## gas-phase EI fragmentation pathway PtOBr2 + e⁻ → PtOBr + Br⁺ + 2e⁻
PBE0-D3(BJ)//ωB97X-D3(BJ) results
remark: not checked against measurements; includes a large, rough spin-orbit shift; a ground state's spin is unsure
reaction threshold energy from thermochemistry at 0 K: 13.62 eV

## bare TiN(100), reaction [C6H5S]* + Ru(EtCp)2 → EtCp* + [C6H5S]Ru(EtCp) (Ru(EtCp)2 = bis(ethylcyclopentadienyl)ruthenium) at a full inhibitor layer of benzenethiol (bound by PhSH → C6H5S* + ½ H2; 2.8 per nm²), 1.78 nm² cell, gas at 10 Pa
transition-state theory on rev-vdW-DF2//r2SCAN+rVV10 results
remark: not checked against measurements; from a constrained structure, not a true saddle; the constraint may raise the top; the products lie above the transition state; with estimated vibrations
k_B T² d ln k/dT for the reaction from the adsorbed state at 250 °C: 2.69 eV
log k (base 10, k in s⁻¹) for the surface reaction from the adsorbed state at 250 °C: -12.4
log10 of the reaction probability per impingement at T = 250 °C: -25.9

## α-quartz SiO2(0001) with 9.7 geminal silanols per nm², surface O atom (bonded to H, and to O of the adsorbate; accepting an H bond from O, donating an H bond to O; 0.1 Å above the adsorbate-free surface's top heavy atom) beside reacted atomic O (turned into HO2 (with OH from the slab, on Si)), coverage 0.70 per nm²
r2SCAN on r2SCAN+rVV10 geometries results
remark: other products may be lower
O Bader charge (ground state): -0.71 e

## Si2N2O on Si(001), Si atom (bonded to 4 Si at 2.35 to 2.38 Å; 9.0 Å into the Si from the interface) in a stack
r2SCAN ΔSCF on HSE06 geometries results
remark: atoms' shifts narrowly missed their lab check; one small model of the interface; the frozen core made Si's shifts 12% too large in test molecules
ΔE_B(Si 2p) referenced to the average line position inside the silicon: 0.00 eV

## Cu monomer at an A step (square microfacet) on Pt(111)
transition-state theory on RPBE with PBEsol's prefactor results
remark: the same calculation in r2SCAN+rVV10 missed its lab check on barriers; the prefactor is assumed, and may be tenfold off
k_ex,down per path (T = 25 °C): 1200 s⁻¹
k_ex,down per path (T = 100 °C): 92000 s⁻¹
k_ex,down per path (T = 250 °C): 1.2e+07 s⁻¹
k_ex,down per path (T = 400 °C): 1.9e+08 s⁻¹

## gas-phase ion-pair formation e⁻ + PO(OMe)2 → PO(OMe)⁻ + OCH3⁺ (rearranged) + e⁻
PBE0-D3(BJ)//ωB97X-D3(BJ) results
remark: not checked against measurements
reaction threshold energy from thermochemistry at 0 K: 8.86 eV

## amorphous CaMgSi2O6 network, reaction Mg-O + H2O → Mg-OH + H-O of one molecule with one Mg-O bond, at one 2.1 Å bond picked for a low transition state, with the attacked Mg bonded to 4 O, and the leaving O to 1 Si, 1 Mg and 2 Ca at angles of 92°, 97° and 110° to the bond
PBE0-D3(BJ) on r2SCAN+rVV10 geometries results
remark: the same calculation in r2SCAN+rVV10 missed its lab check on reaction energies; a learned potential made the glass; other bonds change too; the search is unsure in glasses with a metal; the molecule falls apart with next to no barrier; includes a lasting rearrangement of the glass
Δ_rE relative to the infinitely separated molecule and glass, negative if exoergic: -0.52 eV

## perovskite-structured BaZrO3, R-3c phase, (111) film, biaxial strain of +2%, a ≤ b ≤ c in pseudocubic notation
DFT (LDA) results
remark: the same calculation in PBEsol on the r2SCAN+rVV10 structure missed its lab check
electronic dielectric constant along a: 4.94
relative permittivity at optical frequencies for E ∥ b: 4.94
optical-frequency dielectric constant for E ∥ c: 4.94

## hydrogenated a-SiCN containing 39 atom % H (Si36N22C28H54 supercell), one Ne atom
r2SCAN on r2SCAN+rVV10 geometries results
remark: not checked against measurements; the glass is a bond-switching model
median E_a for permeation (highest transition state on the easiest route through the glass vs. the free gas, n = 5 cells): 0.20 eV
activation energy for diffusion, from the most stable site to the top of the easiest path through the glass (median of 5 cells): 0.24 eV

## α-beryllium monoxide, vacancy–H complex (V(Be)–H(i)), charge -1, atom: O with 1 H at 1.00 Å and 3 Be at 1.68 Å, 1.0 Å from the defect
r2SCAN ΔSCF results
remark: such values missed their lab check
O 1s core-electron binding energy shift (ΔCEBE) relative to the pristine lattice: 0.89 eV
O 1s BE shift due to initial-state effects, relative to the perfect lattice: 0.66 eV
core-hole screening component of the oxygen 1s XPS chemical shift vs. the defect-free crystal: 0.23 eV

## gaseous Ru(CH3NC(CH2)NCH3)(Me-amd)(CO)2, Me-amd: N,N'-dimethylacetamidinate
ωB97X-D3(BJ) results
molecular dipole moment: 4.25 D

## clean Ru(0001), reaction HfCl4 → HfCl3* + Cl* at a full inhibitor layer of diethyl disulfide (bound by Et2S2 → 2 C2H5S*; 2.5 per nm²), less one molecule per cell,, 10 Pa gas pressure, 1.57 nm² cell
transition-state theory on rev-vdW-DF2//r2SCAN+rVV10 results
remark: not checked against measurements; from a constrained structure, not a true saddle; the inhibitors move aside, over an unknown barrier; with estimated vibrations
k_B T² d ln k/dT for the reaction from the adsorbed state at 250 °C: 0.29 eV
log k (base 10, k in s⁻¹) for the surface reaction from the adsorbed state at 250 °C: 10.3
decadic logarithm of the reverse reaction rate constant, k in s⁻¹, at 250 °C: 10.6
base-10 logarithm of the per-site forward rate in s⁻¹ at 250 °C, assuming no reverse reaction: 4.1

## amorphous 5:1:3 indium-gallium-zinc oxide, Ga atom (bonded to 4 O; 2.61 Å from the defect) at interstitial H (charge +1; as a hydroxyl; nearest metals In at 2.3 Å, In at 2.5 Å, In at 2.6 Å, Ga at 2.6 Å and In at 3.2 Å)
DFT-r2SCAN results
remark: such values missed their lab check; a learned potential made the glass
⁷¹Ga quadrupole coupling C_Q (eQV_zz/h): 14.2 MHz
quadrupole asymmetry parameter η: 0.70

## benzotriazole adsorbed on Si(100)-(2×1), with one OH and one H on each dimer, and every OH on the same side of the row, non-dissociative adsorption, θ = 0.85 nm⁻²
rev-vdW-DF2//r2SCAN+rVV10 results
remark: not checked against measurements
adsorption energy E_ads (negative = exothermic): -0.90 eV

## unpassivated a-HfO2 slab without adsorbates, butanethiol adsorbed, simulation cell cross-section 1.19 nm²
optB88-vdW//r2SCAN+rVV10 results
remark: not checked against measurements; one patch of a glass that a learned potential made
E_ads of the molecule (negative = bound): -1.66 eV

## Ni4ScSn in #216, r2SCAN-optimized geometry
r2SCAN + Boltzmann transport with a constant mean free path results
remark: this method missed its lab check; the bands' parts of the mean Hall coefficient nearly cancel, so unequal scattering could change even its sign
apparent carrier concentration from the magnitude of the mean Hall coefficient at 295 K: 10.9 ×10²² cm⁻³
ratio of Hall mobility to mean free path (in nm) at 295 K: 0.383 cm²/(V s)

## complex of one oxygen vacancy and 2 hydrogen atoms near the a-HfO2/a-InGa3Zn2O8 interface, a-InGa3Zn2O8 side of interface 1, d = 2.5 Å
DFT-HSE06 results
remark: one site in one model
total spin magnetisation in charge state +1: 1 μ_B
largest local magnetic moment by Hirshfeld analysis, on In, charge state +1: 0.41 μ_B

## complex of one oxygen vacancy and 2 hydrogen atoms near the a-HfO2/a-InGaZn4O7 interface, a-InGaZn4O7 side of interface 2, d = 0.9 Å
DFT-HSE06 results
remark: one site in one model; includes a wider rearrangement of the stack; not checked against measurements
binding energy relative to 2 separated H interstitials 5.8 Å deep in amorphous InGaZn4O7 (positive for binding), with the Fermi level at the a-InGaZn4O7 CBM: 1.46 eV

## the gas-phase dissociation Ta(O)Me⁺ → TaMe⁺ + O
ωB97M-V//ωB97X-D3(BJ) results
remark: not checked against measurements
energy of dissociation at 0 K: 7.44 eV

## amorphous Si3N4 with 4.3 NH2 and 4.3 NH per nm², WCl5 adsorbed on a full inhibitor layer of acetic acid (bound by AcOH + NH2* → C2H3O2* + NH3; 4.3 per nm²), 1.16 nm² cell
HSE06-D3(BJ)//r2SCAN+rVV10 results
remark: not checked against measurements; one patch of a glass that a learned potential made; the slab has a lower form
E_ads of the molecule (negative = bound): -1.04 eV

## neutral Ar atom interacting with a neutral Sb atom in vacuum, lowest state found, E_int/V_nn, with V_nn the nuclear repulsion energy
scalar-relativistic r2SCAN results
remark: not checked against measurements
interatomic screening function at 3.25 Å separation: 3.73e-05
interatomic screening function at 3.5 Å separation: 1.62e-05
interatomic screening function at 3.75 Å separation: 5.73e-06

## outward diffusion of S at the Al-terminated RuAl(100) surface, 1.4 S atoms/nm², from its most stable site 2.15 to 4.3 Å deep to that up to 2.15 Å deep
RPBE + harmonic transition-state theory on rescaled rev-vdW-DF2 geometries and vibrations results
remark: not checked against measurements; the saddle leads to a state with a displaced host atom
lg(k/s⁻¹) at 200 °C: 5.7
lg(k/s⁻¹) at 300 °C: 7.0
lg(k/s⁻¹) at 400 °C: 7.9

## amorphous InGaZnO4 of low density (5.53 g/cm³), O atom (bonded to 2 In and 1 Ga; 3.20 Å from the defect) at an O vacancy (charge +2; the missing O was bonded to 2 In, 1 Ga and 1 Zn; nearest metals Ga at 2.2 Å, In at 2.3 Å, In at 2.6 Å, Zn at 3.7 Å and Zn at 3.7 Å)
LAK on r2SCAN geometries results
remark: such values missed their lab check; a learned potential made the glass; includes a lasting rearrangement of the glass
¹⁷O C_Q: 3.06 MHz

## bare Cu(111), Si atom (in SiH3; bonded to 3 H, and to 3 Cu of the surface; one of 2 alike) of reacted Si2H6 (split into 2 × SiH3 (on Cu)), coverage 1.14 per nm²
RPBE ΔSCF on r2SCAN+rVV10 geometries results
remark: not checked against measurements; other products may be lower
vacuum-referenced Si 2p3/2 binding-energy shift (work function of the adsorbate-free surface added) vs. gas-phase Si2H6 (Si bonded to 3 H and Si): -2.32 eV

## gaseous GeH(NH2)2, name: diamidohydridogermanium
PBE0-D3(BJ)//ωB97X-D3(BJ) results
remark: not checked against measurements
IE_v: 7.37 eV
adiabatic ionisation potential (AIP): 6.30 eV
EA_v: 0.47 eV
adiabatic electron affinity (EA_a): 1.31 eV
anion vertical detachment energy: 2.23 eV

## wurtzite GaN with Sb on 16.7% of the cation sites, stress-free, one quasi-random Ga40Sb8N48 cell
DFT-PBEsol results
remark: the same calculation in r2SCAN+rVV10 missed its lab check; the gap is narrow, which makes responses unsure
ε∞ (E ⊥ c): 9.74
extraordinary component of the high-frequency dielectric tensor, E ∥ c: 11.28

## W segregant at the N-terminated Mo(110)/TiN(111) coincidence interface, solute replacing the most open Mo atom, one per 0.98 nm², 14:13 surface-cell coincidence, 0.8° rotation, strain on TiN 0.2% and -2.7%
DFT-r2SCAN results
remark: not checked against measurements; an idealized interface, with no sites tried inside the TiN
E_seg vs. substitutional solute in bulk Mo (E_seg < 0: segregation favored): 0.04 eV

## the third intermediate in the aqueous cleavage of the Si-Si bond of SiHF-Si on an edge of a ten-atom cage cut from silicon and capped with H, as on a (100) face (a cluster model of silicon) by F⁻, 3 further explicit waters, etchant at 1 mol/L, associative path; at this point: with the bond broken and a new group on the center
ωB97M-V/SMD//B3LYP-D4 results
intrinsic atomic orbital partial charge on the central silicon atom: 1.32 e
q_IAO(leaving Si): -0.39 e
Si-O WBO (newly formed bond): 0.40

## neutral Ne atom interacting with a neutral Ta atom in vacuum, energies in the center-of-mass system, collision at zero impact parameter, lowest state found
scalar-relativistic r2SCAN results
remark: not checked against measurements
r_min(E = 1000 eV): 0.509 Å
r_min(E = 3000 eV): 0.3489 Å

## the gas-phase reaction Sb(NHtBu)3 → Sb(NHtBu)2 + NHtBu
a collision-limit estimate on CCSD(T)//PBE0-D3(BJ) results
remark: not checked against measurements
upper-bound log10 k(p→∞) at 200 °C, with k in s⁻¹: -8.1
upper-bound log10 k(p→∞) at 300 °C, with k in s⁻¹: -3.1
upper-bound log10 k(p→∞) at 400 °C, with k in s⁻¹: 0.5

## polar orthorhombic (space group No. 29) ZrO2 co-substituted with Gd (12.5% of cation sites) and Ge (6.25% of cation sites) plus compensating O-site vacancies (3.12% of O sites), mechanically free, single Zr26Gd4Ge2O62 SQS, monodomain, long axis as 1, polarization as 3, sign of P taken from the fluorite reference
r2SCAN+rVV10 results
remark: not checked against measurements; the polar phase is strongly distorted; functionals disagree widely
piezoelectric tensor component e33: -0.65 C m⁻²

## gas-phase bond fission of SiHI2 yielding SiHI + I
B2GP-PLYP-D3(BJ)//ωB97X-D3(BJ) results
remark: not checked against measurements
bond dissociation energy at 0 K: 1.97 eV